## monoclinic Cu2MoO5 (10-1) (C2/m), outermost layer O, subsurface O
r²SCAN results
local magnetic moment of the topmost Cu atoms: 0.61 μB

## rhombohedral Sr3NiRhO6 (11-20) (R-3c), outermost layer 2 Sr, subsurface 2 O
r²SCAN results
local magnetic moment of the topmost Ni atoms: 1.50 μB
local magnetic moment of the topmost Rh atoms: 0.42 μB